magnesium zinc oxide MgZn3O4 [P3m1], (11-20) surface, 8.1 Å thick by PBEsol+D3(BJ) → ionization potential 5.94 eV
antifluorite sodium sulfide (111) [Fm-3m], 3.8 Å thick by HSE03 → ionization potential 4.50 eV
SnSb2Te4 [R-3m], sheet, 2 layers by DFT (LDA) → ionization potential 4.80 eV
CdCl2 [Pnnm], (001) surface, 9.7 Å film by DFT-PBEsol → ionization potential 7.34 eV